Computed values

## BaSrZn2Sn2 (space group P-3m1), (11-20) surface, 6.9 Å film
r²SCAN results
calculated band gap E$_g$: 0.00 eV